First-principles data

With RPBE//r²SCAN+rVV10, we obtain for the reaction Al(hfac)* + Hhfac(g) → Al(hfac)2* + H* (on O) at a top Al atom (originally bonded to 3 O) on bare α-Al2O3(0001) (1.37 nm² cell) (remark: not checked against measurements; crowded by its periodic images) a reaction energy of the ligand's uptake of -0.90 eV.